compound  system  theory  remark  Gibbs energy barrier at 25 °C (largest rise from the reactants or any minimum reached first) [kJ/mol]  log10 of the Eyring rate per bond in s⁻¹ (25 °C, 1 mol/L of etchant)
aqueous cleavage of the Sn-O bond of Sn(OH)3-OSn(OH)2CH3 (a cluster model of a tin-oxo resist) by acid hydrolysis with H3O⁺  1 M etchant, +3 explicit H2O, hydrolytic cleavage  ωB97M-V/C-PCM//B3LYP-D4  this method missed its lab check; the metal has fewer neighbors than in many solids, so may react far more easily than its film; the metal may hold too few waters; ωB97M-V's barriers on metals are below measured ones; forms with a further bridge, which can be much lower, were left out  60.3  2.2